DFT results

| compound | symmetry | case | theory | result |
|---|---|---|---|---|
| BrO6SrTl | P312, #149 | - | DFT-LDA | formation enthalpy -0.94 eV per atom |
| HfInS2 | R-3m, #166 | - | r2SCAN meta-GGA | lattice parameter along the a axis 3.553 angstrom; cell length c 26.89 angstrom; mass density 6.056 g/cm^3; avg. NN distance r_NN 2.649 angstrom |
| 1T-PdSe2 | - | +1.2% uniaxial strain parallel to [0001] | r2SCAN meta-GGA | average transverse strain -0.190 % |
| Ag2Ta | Immm, #71 | - | r2SCAN meta-GGA | ⟨v_F⟩ 5.179 10⁵ m/s; G_VRH 45.92 GPa; polycrystalline Young's modulus (Hill) 125.6 GPa; ν (Hill average) 0.367; aggregate compressional wave velocity V_P 4.123 km/s; speed of sound (shear waves, polycrystal) 1.889 km/s |